Computed values

Crystal & Theory & Remark & Barrier height Φ_Bn [eV] & Barrier height Φ_Bp [eV] \\
\hline
tetragonal Nb5Se4(110)/tetragonal AgAlSe2(110), fit 2 & r²SCAN+rVV10 with HSE06 band edges & this method failed a lab check: a barrier's change between two metals on one substrate & 0.839 & 1.47 \\
I4/mcm W5Si3(110) on I222 Ag2BaSnS4(001) & r²SCAN+rVV10 with HSE06 band edges & this method failed a lab check: a barrier's change between two metals on one substrate & 1.02 & 0.299 \\
rhombohedral Y2C(0001)/rhombohedral KTbS2(10-14) & r²SCAN+rVV10 with HSE06 band edges & this method failed a lab check: a barrier's change between two metals on one substrate; 4f levels left out & 0.239 & 2.90 \\
Ni3Si deposited on Si(110) & r²SCAN with HSE06 band edges & - & 0.479 & 0.640 \\
Hf on ZnSe(001) & r²SCAN with HSE06 band edges & this method failed a lab check: a barrier's change between two contacts on one III–V crystal; this method failed a lab check: a barrier's change between two nitrides or other such compounds on Si or Ge & 1.02 & 1.27 \\
hexagonal AuSn(0001)/orthorhombic Ag3PS4(010) & r²SCAN+rVV10 with HSE06 band edges & this method failed a lab check: a barrier's change between two metals on one substrate & 1.29 & 1.00 \\
cubic YZn(110)/cubic Ca3SnO(110) & r²SCAN+rVV10 with HSE06 band edges & this method failed a lab check: a barrier's change between two metals on one substrate & 0.581 & -0.341 \\
cubic Ag(100)/tetragonal CoF2(110) & r²SCAN+rVV10 with HSE06 band edges & this method failed a lab check: a barrier's change between two metals on one substrate & 2.15 & 2.82 \\
P63/mmc Nb2AlC(0001) on C2/c Nb2O5(100) & r²SCAN+rVV10 with HSE06 band edges & this method failed a lab check: a barrier's change between two metals on one substrate & 0.698 & 3.41 \\
Bi deposited on AlSb(110) & r²SCAN with HSE06 band edges & this method failed a lab check: a barrier's change between two contacts on one III–V crystal; this method failed a lab check: a barrier's change between two nitrides or other such compounds on Si or Ge & 1.04 & 0.535 \\
Fm-3m NdSb(100) on Fm-3m KCl(100), fit 2 & r²SCAN+rVV10 with HSE06 band edges & this method failed a lab check: a barrier's change between two metals on one substrate; 4f levels left out & 2.36 & 4.23 \\
hexagonal Mg(0001)/hexagonal Sc2O2S(0001) & r²SCAN+rVV10 with HSE06 band edges & this method failed a lab check: a barrier's change between two metals on one substrate & 0.458 & 2.79 \\
orthorhombic Pd3S(001)/hexagonal PrBr3(10-10) & r²SCAN+rVV10 with HSE06 band edges & this method failed a lab check: a barrier's change between two metals on one substrate; 4f levels left out & 1.39 & 2.92 \\
YAs on InGaP2(001) & r²SCAN with HSE06 band edges & this method failed a lab check: a barrier's change between two contacts on one III–V crystal; this method failed a lab check: a barrier's change between two nitrides or other such compounds on Si or Ge & 0.102 & 1.63 \\
PtTe–monolayer WSSe (Se side down) interface & r²SCAN+rVV10 with HSE06 band edges & this method failed a lab check: a barrier's change between two contacts, against spectra & 1.42 & 0.510 \\
orthorhombic ScGe(010)/cubic CuCl(110) & r²SCAN+rVV10 with HSE06 band edges & this method failed a lab check: a barrier's change between two metals on one substrate & 0.247 & 2.12 \\